## MnPd2In (space group Fm-3m), +2% biaxial strain in the (001) plane
HISS results
net moment: 1.20 μB per atom

## CuInSn6 (space group R-3)
optB88-vdW results
remark: doubtful: it includes the strain energy of another functional's geometry
energy of formation: 0.08 eV per atom